First-principles data

## otherwise uncovered (101̄0) surface of GaN, reaction H* + H* → H2(g) (recombinative desorption) at two bonded surface atoms (In-H and N-H), 1.32 nm² slab cell
ωB97M-V//r2SCAN+rVV10 results
remark: not checked against measurements
reaction energy with products at infinite separation: 2.47 eV

## the reaction Rh(C2H4)2(acac)* → Rh(C2H4)2* + acac* on Rh(100), acac: acetylacetonate
r2SCAN+rVV10//rev-vdW-DF2 results
remark: this method puts whole depositions too far uphill
energy change of the surface reaction, each species adsorbed on its own: -0.75 eV

## porous OSG low-k dielectric (SiCOH) with Si:CH3 = 3:2 (represented by Si₂₇C₁₈O₄₅H₅₄), reaction Si-CH3 + H2S → Si-SH + CH4 of one molecule with one Si-CH3 bond, site selected as typical, Si–C distance 1.84 Å, first shell of 3 O and 1 C for the attacked Si, 3 H and 1 Si for the leaving C, Si–C–neighbor angles 110°, 111°, 111°
PBE0-D3(BJ) on r2SCAN+rVV10 geometries results
remark: the same calculation in r2SCAN+rVV10 missed its lab check on reaction energies; the glass is a bond-switching model
energy of reaction (referenced to the free gas and pristine glass, with the byproduct desorbed to the gas phase, negative when favorable): -0.64 eV

## otherwise uncovered (110) surface of InP, reaction In(CH3)2* → InCH3* + CH3* (decomposition of an adsorbed fragment; the group's CH3 moves to a surface In atom that is bonded to its site, and its In atom bonds to a surface In atom that is bonded to its site) at two bonded surface atoms (In-CH3 and P-In(CH3)2), 1.47 nm² slab cell
ωB97M-V//r2SCAN+rVV10 results
remark: not checked against measurements; the surface rearranged as it relaxed
energy of the products relative to the reactants: 0.21 eV

## glassy LaAlO₃, reaction La-O + HBr → La-Br + H-O of one molecule with one La-O bond, for one 2.45 Å bond chosen for a low-energy transition state, attacked La bonded to 7 O, leaving O bonded to 1 Al and 2 La at 96° and 122° to that bond
PBE0-D3(BJ) on r2SCAN+rVV10 geometries results
remark: the same calculation in r2SCAN+rVV10 missed its lab check on reaction energies; a learned potential made the glass; other bonds change too; the search is unsure in glasses with a metal; the molecule falls apart with no barrier; the attacked bond doesn't fully break; includes a lasting rearrangement of the glass
energy of the product minus that of the free molecule plus the empty glass: -1.28 eV

## the reaction CH3OH* → CH3* + OH* on Ru(10-15) precovered with 1.2 chd per nm², 1.69 nm² cell, chd: 1,3-cyclohexadiene
rev-vdW-DF2 results
remark: not checked against measurements
energy change of the surface reaction, each species adsorbed on its own: -1.22 eV

## the reaction HCOOH* → HCO* + OH* on Mo(321) precovered with 2.7 CH2CHCH2 per nm², 1.11 nm² cell
RPBE//rev-vdW-DF2 results
remark: not checked against measurements
energy change of the surface reaction, each species adsorbed on its own: -1.28 eV

## elementary step C₂H₅* → C₂H₄* + H* at the Hf/N-terminated (100) surface of HfN
optB88-vdW//rev-vdW-DF2 results
remark: not checked against measurements
energy change of the surface reaction, each species adsorbed on its own: 0.22 eV

## otherwise clean Si(111)-2x2 adatom structure, reaction F* + H* → HF(g) (recombinative desorption) at an adatom and the nearest rest atom (Ge-F and Ge-H), 1.54 nm² slab cell
RPBE//r2SCAN+rVV10 results
remark: not checked against measurements
reaction energy with products at infinite separation: 0.95 eV
ΔE_rxn (adsorbed products, before desorption): 1.30 eV
energy cost of desorbing the gaseous product from the surface: -0.35 eV

## uncovered GaSb (110) crystal face, etch step *GaBr + HBr(g) → *GaBr-Br + H (on 1 Sb), where Br is shared with Ga (HBr splitting its H-Br bond; once the site has reacted with 1 HBr), periodic slab with a lateral area of 1.58 nm²
r2SCAN+rVV10 results
remark: not checked against measurements
E_rxn (product minus isolated reactants): -0.41 eV

## H-covered Si0.25Ge0.75(001)-2×1, strained to the lattice of Si (−3.0%), reaction H* + H* → H2(g) (recombinative desorption) at neighbouring atoms of two dimers in one row (Si-H and Si-H), 2.36 nm² cell
r2SCAN+rVV10 results
remark: not checked against measurements; one random arrangement of the alloy
reaction energy ΔE with the products at infinite separation: 2.39 eV
reaction energy with the products still adsorbed: 2.34 eV
ΔE for desorption of the volatile product: 0.05 eV

## CH₂C(O)CHC(O)O* → CH₂C(O)CHCO* + O* on Pt(111)
optB88-vdW//rev-vdW-DF2 results
remark: not checked against measurements
energy change of the surface reaction, each species adsorbed on its own: 0.20 eV

## IrO(CH₂CHCHCH₂)* → Ir(CH₂CHCHCH₂)* + O* on Ir(100)
rev-vdW-DF2 results
remark: this method puts whole depositions too far uphill
energy change of the surface reaction, each species adsorbed on its own: -0.17 eV

## F-terminated Si(100)-(2×1), one F per dimer atom, etch step (*Si)2SiF2 + Cl(g) → (*Si)SiClF2 + *Si• (Cl• breaking the Si-Si back bond; once the site has reacted with 1 F2), lateral cell area of 1.18 nm²
HSE06-D3(BJ)//r2SCAN+rVV10 with a ωB97M-V cluster correction results
remark: not checked against measurements; the path was followed in a higher electronic state; without the halogen atom's spin-orbit coupling
energy change from the separated reactants to the product: -2.05 eV

## reaction Cu(hfac)(cod)* → Cu(cyclo[CCH2CH2CHCHCH2CH2CH])(hfac)* + H* on Al/Cu-terminated θ-CuAl2(101), cod: 1,5-cyclooctadiene, hfac: hexafluoroacetylacetonate
RPBE//rev-vdW-DF2 results
remark: this method puts whole depositions too far uphill
energy change of the surface reaction, each species adsorbed on its own: 0.57 eV

## RuAl(110), Al/Ru-terminated: CH* → C* + H*
RPBE//rev-vdW-DF2 results
remark: not checked against measurements
energy change of the surface reaction, each species adsorbed on its own: 0.03 eV

## Cl elimination from adsorbed Si₂Cl₆ to adsorbed SiCl₂SiCl₃ on Si-terminated ZrSi₂(021) (lattice axes c < a < b)
r2SCAN+rVV10//rev-vdW-DF2 results
remark: not checked against measurements; an adsorbed state has a lower form, perhaps behind a barrier
energy change of the surface reaction, each species adsorbed on its own: -1.73 eV

## the reaction CHNH2* → CNH2* + H* on Al-terminated Ni2Al3(10-11)
r2SCAN+rVV10//rev-vdW-DF2 results
remark: not checked against measurements
energy change of the surface reaction, each species adsorbed on its own: -0.11 eV

## Ge(100)-(2×1), with one H on each dimer atom, etch step (*Ge)2GeI2 → the surface without it + GeI2(g) (GeI2 leaving; once the site has reacted with 1 HI), 1.28 nm² cell
HSE06-D3(BJ)//r2SCAN+rVV10 results
remark: r2SCAN+rVV10 missed its lab check on desorption
energy of reaction to form the isolated products: 2.89 eV
energy required to desorb the volatile reaction product: 1.15 eV

## β-PbF₂(111) surface, ligand transfer F* + SiHCl(CH3)2 → Cl* + SiHF(CH3)2, which hands Cl to a top Pb atom (originally bonded to 7 F), lateral cell area of 1.35 nm²
ωB97M-V//r2SCAN+rVV10 results
remark: not checked against measurements; may include a rearrangement of the surface
reaction energy from the separated reactants to the adsorbed products, before desorption: -1.24 eV

## glassy Ga₂O₃, reaction Ga-O + NH3 → Ga-NH2 + H-O of one molecule with one Ga-O bond, lowest among the bonds of this kind examined
rev-vdW-DF2 on r2SCAN+rVV10 geometries results
remark: the same calculation in r2SCAN+rVV10 missed its lab check on reaction energies; a learned potential made the glass; the search is unsure in glasses with a metal; the attacked bond doesn't fully break; includes a lasting rearrangement of the glass
energy of the product minus that of the free molecule plus the empty glass: -0.97 eV

## glassy InGaZnO₄, reaction Zn-O + H2 → Zn-H + H-O of one molecule with one Zn-O bond, one scissile bond (1.97 Å, chosen for a low TS), attacked Zn center bound to 4 O, leaving-group O to 2 Zn and 2 In at 84°, 113° and 166° to the scissile bond
r2SCAN+rVV10 results
remark: this method missed its lab check on reaction energies; a learned potential made the glass; other bonds change too; the search is unsure in glasses with a metal; reducing the cations instead may be far more favourable
energy of the product minus that of the free molecule plus the empty glass: 0.20 eV

## Ti(0001) surface, no adsorbates or surface termination groups, reaction SiH2Cl2 → SiH2Cl* + Cl* (dissociative adsorption), 1.19 nm² slab cell
r2SCAN+rVV10 results
remark: not checked against measurements; other bonds change too; r2SCAN+rVV10's magnetism here may be an artefact
energy change on going from the separated reactants to the product: -5.41 eV

## splitting of surface-bound Si₂H₆ into surface-bound SiH₃SiH₂ and one hydrogen adatom on the nickel/silicon-terminated (010) face of NiSi (b the shortest axis, c the longest)
optB88-vdW//rev-vdW-DF2 results
remark: not checked against measurements; an adsorbate has partly split
energy change of the surface reaction, each species adsorbed on its own: -0.56 eV

## CuCl(110) surface, ligand transfer Cl* + Hdmae → dmae* + HCl (dmae = 2-dimethylaminoethoxide), which hands dmae to a top Cu atom (originally bonded to 3 Cl), lateral cell area of 1.60 nm²
ωB97M-V//r2SCAN+rVV10 results
remark: not checked against measurements; the whole slab distorted, so it may not be the real surface
energy of reaction from isolated reactants to desorbed products, with the surface in its most stable structure found: 0.38 eV

## hydrogen-covered AlN(0001̄), reaction GaCl3(g) + H* → GaCl2* + HCl(g) (exchange with a surface group; the molecule's Cl atom bonds to the surface group's H atom, and the rest of the molecule stays on the surface) at a surface N atom, H on three of every four top atoms, 1.00 nm² cell
r2SCAN+rVV10 results
remark: not checked against measurements
reaction energy from separated reactants to separated products: -0.29 eV

## reaction Ti(CH3CH(CH3)O)3(CH3C(CH3)O)* → Ti(CH3CH(CH3)O)3* + CH3C(CH3)O* on Si/Ti-terminated Ti5Si3(0001)
RPBE//rev-vdW-DF2 results
remark: this method puts whole depositions too far uphill; the program warned about an electronic state
energy change of the surface reaction, each species adsorbed on its own: -1.70 eV

## the reaction Mo(NH2)(PF3)4* → Mo(PF3)4* + NH2* on Mo/N-terminated β-Mo2N(001)
rev-vdW-DF2 results
remark: this method puts whole depositions too far uphill
energy change of the surface reaction, each species adsorbed on its own: -0.11 eV

## elementary step HCHO* → CH₂* + O* at the Co/Si-terminated (110) surface of CoSi₂
rev-vdW-DF2 results
remark: not checked against measurements
energy change of the surface reaction, each species adsorbed on its own: -1.32 eV

## the reaction Al(CH3CH(CH2)CH3)* → Al* + CH3CH(CH2)CH3* on Al-terminated D023-ZrAl3(110)
RPBE//rev-vdW-DF2 results
remark: this method puts whole depositions too far uphill
energy change of the surface reaction, each species adsorbed on its own: 0.09 eV

## ε-TaN(101̄1) surface reaction Ta(CH₃O)₅(NH₂)(ad) + H(ad) → Ta(CH₃O)₄(NH₂)(ad) + CH₃OH(ad) (N termination)
RPBE//rev-vdW-DF2 results
remark: this method puts whole depositions too far uphill; a bond is so stretched that an adsorbate may be little more than its pieces
energy change of the surface reaction, each species adsorbed on its own: -0.48 eV

## β-Si₃N₄(0001) terminated with 6.0 NH₂/nm² and 6.0 NH/nm², etch step (*N)2(*NH)Si(NH2) + HF(g) + HF(g) → (*N)(*NH)SiF(NH2) + *NH + HF(g) (HF breaking the Si-N back bond (to *N), with a second HF as the proton's relay), lateral cell area of 1.50 nm²
rev-vdW-DF2//r2SCAN+rVV10 results
remark: not checked against measurements
reaction energy from the separated reactants to the separated products: 0.76 eV
energy of the separated products relative to the separated reactants, at the most favourable site found: -0.27 eV
reaction energy from the separated reactants to the adsorbed products, before desorption: 0.47 eV